Computed values

Calculations on La₁₄ScMg (P4/mmm) with r2SCAN meta-GGA yield a Vzz(Sc) of -0.63 ×10²¹ V/m², an EFG asymmetry parameter η at the Sc site of 0.00, a magnitude of the Sc quadrupole coupling constant of 3.36 MHz, a highest nuclear quadrupole resonance frequency of scandium of 0.720 MHz, a Vzz(Mg) of 0.05 ×10²¹ V/m² and an EFG asymmetry parameter η at the Mg site of 0.00.

Calculations on LiInSn₂Cl₆ (R3) with r2SCAN+rVV10 yield a Vzz(Li) of 0.00 ×10²¹ V/m², a Vzz(In) of -0.44 ×10²¹ V/m², an EFG asymmetry parameter η at the In site of 0.00, a magnitude of the In quadrupole coupling constant of 8.29 MHz and a highest nuclear quadrupole resonance frequency of indium of 1.38 MHz.